Calculated properties

1. LiNbO2 (P63/mmc), (11-20) surface, against: water: r2SCAN semilocal ionisation energy 3.29 eV, semilocal electron affinity 1.43 eV
2. ordered In₀.₇₅Al₀.₂₅N(010) surface (Pmn2₁), against: water: r2SCAN semilocal ionisation energy 5.44 eV, semilocal electron affinity 4.47 eV